pristine (111) facet of Ni, ordered monolayer of the amine C8H19N (R-NH2 → RNH2*, R = octyl), 5.5 molecules per nm², 2 per cell by rev-vdW-DF2 (remark: not checked against measurements; uncertain by about 0.2 μB; not every molecule is bonded to the surface) → FM slab spin moment difference, coated minus uncoated -0.2 μB per molecule
pristine (0001) facet of Co, ordered monolayer of the carboxylic acid C13H10O2 (R-COOH → RCOO* + ½ H2, R = biphenyl-4-yl), 3.17 molecules per nm², 1 per cell by r2SCAN+rVV10 on rev-vdW-DF2 geometries (remark: not checked against measurements; uncertain by about 0.2 μB) → FM slab spin moment difference, coated minus uncoated 0.5 μB per molecule